* GaAl₃P₂As₂ (space group R3m), neutral vacant gallium site, 32-atom host supercell: PBE0 (remark: doubtful: the moment doesn't fit the electron count, so bands are partly filled on this k-mesh) calculated widest band gap in the vicinity of the Fermi level 1.116 eV, calculated HOMO-LUMO gap 0.000 eV, net spin magnetisation per cell 1.5 μB, largest local spin magnetic moment μ_spin 0.320 μB
* Zr₅Mo (space group P4/mmm), (101) facet, film thickness 12.7 Å: SOGGA (remark: doubtful: it includes the strain energy of another functional's geometry) surface energy 2.2 J m⁻²
* Ca2Zn4InGa3 (space group C222), Sn substituting for Zn (site 1 of 3), 1 in 12: rMS-RPBEl D(E) averaged from about 0.4 eV below to about 0.4 eV above EF 0.294 states/eV per atom
* HfPd₄Au₄ (space group I4/mmm): GGA-PBEsol E_form -0.5 eV/atom
* Sb₂Se₂Te (space group R3m), phosphorus incorporated on the selenium sublattice (6-fold site), 1 out of 14: GAM (remark: doubtful: it includes the strain energy of another functional's geometry) substitution energy E_sub 1.5 eV
* TaAlCoCu₃ (space group R3m): GGA-PBEsol volume per atom 13 Å³ per atom
* La₃NiSn (space group P6₃/mmc), (101̄0) facet, film thickness 19.2 Å: MACE-MPA-0 (machine-learned potential) surface energy 0.5 J m⁻²
* KBr₃ (space group P1̄): GGA-PBEsol calculated lowest direct bandgap 1.549 eV